DFT results

r²SCAN predicts that the (113) surface of ZrCuSiP in P4/nmm has a surface formation energy of 1.73 J/m2.
r²SCAN gives the Ga3Fe(212) surface in P42/mnm (no spin) (remark: may be polar) a surface formation energy of 1.52 J/m2.
r²SCAN gives the (22-1) surface of Zn3TeSe2 in Cc a surface formation energy of 0.50 J/m2.
r²SCAN predicts that the Ti6Ge2C(10-10) surface in P-3m1 has a surface formation energy of 1.88 J/m2.
r²SCAN gives the Zn3Ba2As2O2(116) surface in I4/mmm a surface formation energy of 0.72 J/m2.
r²SCAN gives the FeCu3S4(112) surface in I-42m a surface formation energy of 0.56 J/m2.
r²SCAN predicts that the L21 GaTiFe2(311) surface has a surface formation energy of 1.84 J/m2.
r²SCAN gives the (100) surface of zinc-blende ZnSe in F-43m a surface formation energy of 0.60 J/m2. Experimentally, ZnSe (F-43m) has a surface energy of 0.6 J/m² ((110) face, fracture energy, fracture experiments).
r²SCAN gives the (12-32) surface of Y2MgNi16 in R3m a surface formation energy of 2.05 J/m2.
r²SCAN gives the PbAu2Ca2(111) surface in P4/mbm a surface formation energy of 0.74 J/m2.
r²SCAN predicts that the Ni16MgLa2(01-11) surface in R3m has a surface formation energy of 1.87 J/m2.
r²SCAN predicts that the (102) surface of CaCu6Ge2 in P4/mmm has a surface formation energy of 1.18 J/m2.